{"formula": "amorphous InGaZnO4 of low density (4.75 g/cm³)", "case": "O atom (bonded to 2 In, 1 Ga and 1 Zn; to 1 In, 1 Ga and 2 Zn without the defect; 1.80 Å from the defect) at an O vacancy (charge 0; the missing O was bonded to 3 In and 1 Ga; nearest metals In at 2.0 Å, Ga at 2.0 Å, In at 2.2 Å, In at 2.5 Å and Zn at 3.5 Å)", "xc": "HSE06 on r²SCAN geometries", "remark": "such values missed their lab check; a learned potential made the glass", "quadrupole coupling C_Q of ¹⁷O [MHz]": -2.02}
{"formula": "a-InGaO (In:Ga = 2:1)", "case": "O atom (bonded to 1 In and 2 Ga; 3.81 Å from the defect) at interstitial H (charge -1; as H on metal; nearest metals Ga at 1.5 Å, Ga at 2.6 Å, Ga at 2.9 Å, In at 2.9 Å and In at 3.3 Å)", "xc": "r²SCAN", "remark": "such values missed their lab check; a learned potential made the glass; usually not the lowest form at this charge; includes a lasting rearrangement of the glass", "quadrupole coupling C_Q of ¹⁷O [MHz]": 5.67, "field-gradient asymmetry η": 0.83}
{"formula": "amorphous indium gallium zinc oxide with an atomic ratio of In:Ga:Zn = 1:1:2", "case": "O atom (bonded to 2 Ga and 2 Zn; to 1 In, 1 Ga and 1 Zn without the defect; 1.94 Å from the defect) at an O vacancy (charge +2; the missing O was bonded to 2 Ga and 1 Zn; nearest metals Zn at 1.9 Å, Ga at 2.2 Å, Zn at 2.5 Å, Zn at 2.6 Å and Ga at 2.9 Å)", "xc": "r²SCAN", "remark": "such values missed their lab check; a learned potential made the glass; includes a lasting rearrangement of the glass", "quadrupole coupling C_Q of ¹⁷O [MHz]": 3.85, "field-gradient asymmetry η": 0.48}
{"formula": "amorphous indium gallium zinc oxide with an atomic ratio of In:Ga:Zn = 1:2:1", "case": "O atom (bonded to 1 In, 1 Ga and 1 Zn at 1.83 to 2.16 Å), defect-free, quenched sample 2", "xc": "r²SCAN", "remark": "such values missed their lab check; a learned potential made the glass", "quadrupole coupling C_Q of ¹⁷O [MHz]": 4.47, "field-gradient asymmetry η": 0.84}
{"formula": "a-InZnO (In:Zn = 1:3)", "case": "O atom (bonded to 2 In and 2 Zn at 2.00 to 2.16 Å), defect-free, quenched sample 1", "xc": "LAK on r²SCAN geometries", "remark": "such values missed their lab check; a learned potential made the glass", "quadrupole coupling C_Q of ¹⁷O [MHz]": -1.12}
{"formula": "amorphous indium gallium zinc oxide with an atomic ratio of In:Ga:Zn = 2:2:1", "case": "O atom (bonded to 1 In, 2 Ga and 1 Zn; 4.00 Å from the defect) at interstitial H (charge -1; as H on metal; nearest metals Ga at 1.8 Å, Zn at 1.9 Å, In at 2.0 Å, Ga at 3.3 Å and Zn at 3.7 Å)", "xc": "r²SCAN", "remark": "such values missed their lab check; a learned potential made the glass; usually not the lowest form at this charge", "quadrupole coupling C_Q of ¹⁷O [MHz]": 4.42, "field-gradient asymmetry η": 0.63}
{"formula": "a-InGaO (In:Ga = 3:1)", "case": "O atom (bonded to 4 In; 2.69 Å from the defect) at interstitial H (charge +1; as a hydroxyl; nearest metals In at 2.5 Å, In at 2.7 Å, In at 2.7 Å, In at 2.9 Å and In at 3.2 Å)", "xc": "LAK on r²SCAN geometries", "remark": "such values missed their lab check; a learned potential made the glass", "quadrupole coupling C_Q of ¹⁷O [MHz]": -2.29}
{"formula": "amorphous indium gallium zinc oxide with an atomic ratio of In:Ga:Zn = 2:1:1", "case": "O atom (bonded to 1 In and 2 Ga; to 2 In and 2 Ga without the defect; 2.95 Å from the defect) at interstitial H (charge -1; as a hydroxyl; nearest metals In at 2.5 Å, Zn at 2.6 Å, Ga at 2.6 Å, In at 2.6 Å and In at 3.0 Å)", "xc": "LAK on r²SCAN geometries", "remark": "such values missed their lab check; a learned potential made the glass; it may ionize in a larger cell; metals trap two of the electrons, and in HSE06 such forms are almost never as stable as charge +1; includes a lasting rearrangement of the glass", "quadrupole coupling C_Q of ¹⁷O [MHz]": 2.85}
{"formula": "amorphous indium gallium zinc oxide with an atomic ratio of In:Ga:Zn = 10:1:1", "case": "O atom (bonded to 4 In; 2.69 Å from the defect) at an O vacancy (charge 0; the missing O was bonded to 3 In; nearest metals In at 1.7 Å, In at 2.1 Å, In at 2.1 Å, In at 3.1 Å and In at 3.6 Å)", "xc": "r²SCAN", "remark": "such values missed their lab check; a learned potential made the glass", "quadrupole coupling C_Q of ¹⁷O [MHz]": 2.85, "field-gradient asymmetry η": 0.27}
{"formula": "amorphous indium gallium zinc oxide with an atomic ratio of In:Ga:Zn = 3:1:2", "case": "O atom (bonded to 2 In, 1 Ga and 1 Zn at 1.85 to 2.31 Å), defect-free, quenched sample 2", "xc": "r²SCAN with semicore states", "remark": "such values missed their lab check; a learned potential made the glass", "quadrupole coupling C_Q of ¹⁷O [MHz]": 2.44}